Calculated properties

BaAuIn2Ge (I4mm) | HSEsol | calculated energy band gap: 0.00 eV